DFT results

the gas-phase reaction Ge(SiH3)Cl3 → Ge(SiH3)Cl2 + Cl / a collision-limit estimate on ωB97M(2)//PBE0-D3(BJ) (remark: not checked against measurements) / log10 k∞ (s⁻¹), upper bound, 200 °C: -24.5 / log10 k∞ (s⁻¹), upper bound, 300 °C: -17.2 / log10 k∞ (s⁻¹), upper bound, 400 °C: -12.0
gas-phase reaction CdMe2 → CdMe + Me / a collision-limit estimate on r2SCAN-D4//PBE0-D3(BJ) (remark: not checked against measurements) / log10 k∞ (s⁻¹), upper bound, 200 °C: -8.2 / log10 k∞ (s⁻¹), upper bound, 300 °C: -3.6 / log10 k∞ (s⁻¹), upper bound, 400 °C: -0.4
gas-phase reaction ZnCl(NEtMe) → ZnCl + NEtMe / a collision-limit estimate on ωB97M-V//PBE0-D3(BJ) (remark: not checked against measurements) / log10 k∞ (s⁻¹), upper bound, 200 °C: -12.5 / log10 k∞ (s⁻¹), upper bound, 300 °C: -7.0 / log10 k∞ (s⁻¹), upper bound, 400 °C: -3.2
gas-phase reaction SiMe3(nPr) → SiMe3 + nPr / a collision-limit estimate on ωB97M(2)//PBE0-D3(BJ) (remark: not checked against measurements) / log10 k∞ (s⁻¹), upper bound, 200 °C: -21.8 / log10 k∞ (s⁻¹), upper bound, 300 °C: -14.5 / log10 k∞ (s⁻¹), upper bound, 400 °C: -9.3
the gas-phase reaction YCp2Cl → YCp2 + Cl / a collision-limit estimate on r2SCAN-D4//PBE0-D3(BJ) (remark: not checked against measurements) / log10 k∞ (s⁻¹), upper bound, 200 °C: -42.5 / log10 k∞ (s⁻¹), upper bound, 300 °C: -32.2 / log10 k∞ (s⁻¹), upper bound, 400 °C: -25.0
gas-phase reaction Fe(C2Me2)(CO)4 → Fe(C2Me2)(CO)3 + CO, C2Me2: 2-butyne / a collision-limit estimate on ωB97M-V//PBE0-D3(BJ) (remark: not checked against measurements) / log10 k∞ (s⁻¹), upper bound, 200 °C: 11.3 / log10 k∞ (s⁻¹), upper bound, 300 °C: 12.5
gas-phase reaction GaMe2(OEt) → GaMe2 + OEt / a collision-limit estimate on r2SCAN-D4//PBE0-D3(BJ) (remark: not checked against measurements) / log10 k∞ (s⁻¹), upper bound, 200 °C: -21.9 / log10 k∞ (s⁻¹), upper bound, 300 °C: -14.7 / log10 k∞ (s⁻¹), upper bound, 400 °C: -9.6
the gas-phase reaction HfH(OMe)3 → Hf(OMe)3 + H / a collision-limit estimate on ωB97M(2)//PBE0-D3(BJ) (remark: not checked against measurements) / log10 k∞ (s⁻¹), upper bound, 200 °C: -18.4 / log10 k∞ (s⁻¹), upper bound, 300 °C: -11.9 / log10 k∞ (s⁻¹), upper bound, 400 °C: -7.4
gas-phase reaction InCpMe2 → InCpMe + Me / a collision-limit estimate on ωB97M-V//PBE0-D3(BJ) (remark: not checked against measurements) / log10 k∞ (s⁻¹), upper bound, 200 °C: -8.9 / log10 k∞ (s⁻¹), upper bound, 300 °C: -4.1 / log10 k∞ (s⁻¹), upper bound, 400 °C: -0.7
the gas-phase reaction [LiEt]2 → 2 LiEt / a collision-limit estimate on ωB97M(2)//PBE0-D3(BJ) (remark: not checked against measurements) / log10 k∞ (s⁻¹), upper bound, 200 °C: -2.3 / log10 k∞ (s⁻¹), upper bound, 300 °C: 1.3 / log10 k∞ (s⁻¹), upper bound, 400 °C: 3.8
gas-phase reaction CoCp(CO)(OH2) → CoCp(CO) + H2O / a collision-limit estimate on CCSD(T)//PBE0-D3(BJ) (remark: not checked against measurements; a ground state's spin is unsure; a large T1 diagnostic; at the collision or kT/h limit) / log10 k∞ (s⁻¹), upper bound, 200 °C: 13.0
the gas-phase reaction SiCp(NMe2)3 → Si(NMe2)3 + Cp / a collision-limit estimate on CCSD(T)//PBE0-D3(BJ) (remark: not checked against measurements) / log10 k∞ (s⁻¹), upper bound, 200 °C: -14.1 / log10 k∞ (s⁻¹), upper bound, 300 °C: -8.0 / log10 k∞ (s⁻¹), upper bound, 400 °C: -3.7
gas-phase reaction Mg(NCO)2 → Mg(NCO) + NCO / a collision-limit estimate on r2SCAN-D4//PBE0-D3(BJ) (remark: not checked against measurements) / log10 k∞ (s⁻¹), upper bound, 200 °C: -30.2 / log10 k∞ (s⁻¹), upper bound, 300 °C: -21.7 / log10 k∞ (s⁻¹), upper bound, 400 °C: -15.7
gas-phase reaction Zr(CH2SiMe3)(NMe2)3 → Zr(NMe2)3 + CH2SiMe3 / a collision-limit estimate on ωB97M(2)//PBE0-D3(BJ) (remark: not checked against measurements) / log10 k∞ (s⁻¹), upper bound, 200 °C: -15.4 / log10 k∞ (s⁻¹), upper bound, 300 °C: -9.1 / log10 k∞ (s⁻¹), upper bound, 400 °C: -4.7
the gas-phase reaction GeH3Et → GeH2Et + H / a collision-limit estimate on CCSD(T)//PBE0-D3(BJ) (remark: not checked against measurements) / log10 k∞ (s⁻¹), upper bound, 200 °C: -22.6 / log10 k∞ (s⁻¹), upper bound, 300 °C: -15.7 / log10 k∞ (s⁻¹), upper bound, 400 °C: -10.9
gas-phase reaction V(SiMe3)Cl3 → VCl3 + SiMe3 / a collision-limit estimate on PBE0-D3(BJ) (remark: not checked against measurements) / log10 k∞ (s⁻¹), upper bound, 200 °C: 1.6 / log10 k∞ (s⁻¹), upper bound, 300 °C: 4.7 / log10 k∞ (s⁻¹), upper bound, 400 °C: 6.8
the gas-phase reaction MnCp(CO)2(PF3) → MnCp(CO)2 + PF3 / a collision-limit estimate on PBE0-D3(BJ) (remark: not checked against measurements; a ground state's spin is unsure) / log10 k∞ (s⁻¹), upper bound, 200 °C: -0.3 / log10 k∞ (s⁻¹), upper bound, 300 °C: 3.3 / log10 k∞ (s⁻¹), upper bound, 400 °C: 5.9
gas-phase reaction Pt(C2H4)(CO)3 → Pt(CO)3 + C2H4 / a collision-limit estimate on ωB97M(2)//PBE0-D3(BJ) (remark: not checked against measurements) / log10 k∞ (s⁻¹), upper bound, 200 °C: 12.9
gas-phase reaction AlH2Cl → AlHCl + H / a collision-limit estimate on ωB97M(2)//PBE0-D3(BJ) (remark: not checked against measurements) / log10 k∞ (s⁻¹), upper bound, 200 °C: -22.1 / log10 k∞ (s⁻¹), upper bound, 300 °C: -15.3 / log10 k∞ (s⁻¹), upper bound, 400 °C: -10.5
gas-phase reaction Ti(NHMe)4 → Ti(NHMe)3 + NHMe / a collision-limit estimate on ωB97M(2)//PBE0-D3(BJ) (remark: not checked against measurements) / log10 k∞ (s⁻¹), upper bound, 200 °C: -19.3 / log10 k∞ (s⁻¹), upper bound, 300 °C: -12.7 / log10 k∞ (s⁻¹), upper bound, 400 °C: -8.1
the gas-phase reaction ZrF4(NHMe2) → ZrF4 + HNMe2 / a collision-limit estimate on r2SCAN-D4//PBE0-D3(BJ) (remark: not checked against measurements) / log10 k∞ (s⁻¹), upper bound, 200 °C: 6.2 / log10 k∞ (s⁻¹), upper bound, 300 °C: 8.3 / log10 k∞ (s⁻¹), upper bound, 400 °C: 9.7
gas-phase reaction Ga(dmp)3 → Ga(dmp)2 + dmp, dmp: 3-dimethylaminopropyl / a collision-limit estimate on PBE0-D3(BJ) (remark: not checked against measurements) / log10 k∞ (s⁻¹), upper bound, 200 °C: -10.8 / log10 k∞ (s⁻¹), upper bound, 300 °C: -5.0 / log10 k∞ (s⁻¹), upper bound, 400 °C: -1.0
the gas-phase reaction B(vinyl)Cl2 → BCl2 + vinyl / a collision-limit estimate on r2SCAN-D4//PBE0-D3(BJ) (remark: not checked against measurements) / log10 k∞ (s⁻¹), upper bound, 200 °C: -30.6 / log10 k∞ (s⁻¹), upper bound, 300 °C: -21.9 / log10 k∞ (s⁻¹), upper bound, 400 °C: -15.8
gas-phase reaction Ru(MeCp)2 → Ru(MeCp) + MeCp / a collision-limit estimate on ωB97M-V//PBE0-D3(BJ) (remark: not checked against measurements; unsure, as CCSD(T) disagrees) / log10 k∞ (s⁻¹), upper bound, 200 °C: -41.0 / log10 k∞ (s⁻¹), upper bound, 300 °C: -30.1 / log10 k∞ (s⁻¹), upper bound, 400 °C: -22.3